Simulation summary

r²SCAN gives a Zn atom (bonded to 5 O; 3.52 Å from the defect) at interstitial H (charge -1; as a hydroxyl; nearest metals Ga at 2.4 Å, Ga at 2.5 Å, Zn at 2.5 Å, Ga at 2.6 Å and In at 2.7 Å) in melt-quenched amorphous InGaZnO<sub>4</sub> (quench rate 3 K/ps) (remark: not checked against measurements; a learned potential made the glass; metals trap two of the electrons, and in HSE06 such forms are almost never as stable as charge +1; includes a lasting rearrangement of the glass; without the cell's charged background, about 0.2 eV higher per unit of positive charge; with the core hole its sign may differ) a Zn 1s binding energy shift without final-state effects, relative to the Zn average in the defect-free film of -0.01 eV and a defect-induced initial-state shift in the Zn 1s binding energy of the same atom of -0.19 eV.